First-principles data

DFT (r2SCAN) run on ZnPdScO₄ (C2/c, no. 15) finished: number of 2p electrons per oxygen atom in filled states = 5.0, band center ε_2p − E_VBM of occupied O states = -3.89 eV